compound  case  theory  remark  IR intensity per cell with the field normal to the surface [km/mol]
α-cristobalite SiO<sub>2</sub>(101) slab bearing 4.9 single silanols (≡Si-OH) per square nanometer of surface  band of the O-H stretch of OH bonded to Si (one mode per cell) at the reacting site after the step Al-O-H* + HfCl4 → Al-O-HfCl3* + HCl (earlier: AlMe3 monomer binds at O-H and loses Me as CH4, then H2O replaces the grafted group's Me with OH, releasing CH4 (twice)), A<sub>cell</sub> = 1.6 nm²  rev-vdW-DF2  not checked against measurements; the product may have lower forms  8.1
silicon (100)-(2×1) surface with one NH<sub>2</sub> group and one hydrogen atom per dimer and the groups lined up on one side of the row  band of the symmetric N-H stretch of NH2 bonded to Si (2 modes per cell) at the reacting site after the step N-H* + HfCl4 → N-HfCl3* + HCl, A<sub>cell</sub> = 1.2 nm²  rev-vdW-DF2  not checked against measurements; the product may have lower forms  4.2
clean (111) surface of iridium  band of the C-H stretch of CH3 bonded to N (the 2nd highest in wavenumber of 3 such; one mode per cell) at the reacting site before the step NMe2* + H* → HNMe2 (earlier: HNMe2 dissociates at a bond to H), A<sub>cell</sub> = 1.0 nm²  rev-vdW-DF2  not checked against measurements  1.0
bare Co(0001)  band of the Co-S stretch of S bonded to C and three Co (mixed with the motion of the slab's own bonds; the lower in wavenumber of 2 such; one mode per cell) at the reacting site after the step EtSH → SEt* + H* (EtSH dissociates at a bond to H), 0.8 nm² cell  GGA-PBEsol  not checked against measurements; the product may have lower forms  0.0